Simulation summary

The (110) surface of FeAl (space group Pm-3m) (8.2 Å film) was studied in GGA-PBEsol, where its magnetization M equals 0.7 μ_B/atom.
the face-centered cubic Co (110) surface (thickness t = 5.0 Å) was studied in GGA-PBE, where its magnetization M equals 1.7 μ_B/atom.
the Ni$_4$Co$_2$Fe (11$\bar{2}$0) surface (space group #166) (thickness t = 3.7 Å) was studied in GGA-PBEsol, where its magnetization M equals 1.3 μ_B/atom.
Within r²SCAN, the Co$_3$Ta (0001) surface (space group #166) (thickness t = 4.1 Å) is found to have a magnetization M of 0.7 μ_B/atom.
Within HSE, the ZnMnS$_2$ (11$\bar{2}$0) surface (space group #156) (thickness t = 3.8 Å) (remark: not the ground state) is found to have a magnetization M of 1.2 μ_B/atom.
Within DFT-LDA, NiCsCl$_3$ (space group #194) is found to have a magnetization M of 0.4 μ_B/atom.
A sheet of Cr2F3Cl3 (space group R3) (2 layers) was studied in rev-vdW-DF2, where its magnetization M equals 0.8 μ_B/atom.
Within HSE, Nd2CuO4 (space group I4/mmm) (remark: doubtful) is found to have a magnetization M of 0.7 μ_B/atom.
FeAg (space group P4/mmm) was studied in GGA-PBEsol, where its magnetization M equals 1.4 μ_B/atom.
Within GGA-PBE, a (110)-oriented film of TiCo (about 8 Å thick, with aluminum in place of the outermost titanium) is found to have a magnetization M of 0.2 μ_B/atom.
Within GGA-PBEsol, NiPdPtFe$_3$ (space group #6) is found to have a magnetization M of 1.6 μ_B/atom.
Within rSCAN, wurtz-stannite MnCu$_2$SiS$_4$ is found to have a magnetization M of 0.6 μ_B/atom.
Within GGA-PBEsol, the Ga$_3$Fe (001) surface (space group #136) (thickness t = 16.2 Å) is found to have a magnetization M of 0.1 μ_B/atom.
Within GGA-PBEsol, Mn2S3O (space group Pmn21) (remark: not the ground state) is found to have a magnetization M of 0.9 μ_B/atom.
the fcc Ni (111) surface (thickness t = 6.0 Å) was studied in WC, where its magnetization M equals 0.7 μ_B/atom.
V$_2$TaNbSe$_8$ (space group #2) was studied in GGA-PBEsol, where its magnetization M equals 0.3 μ_B/atom.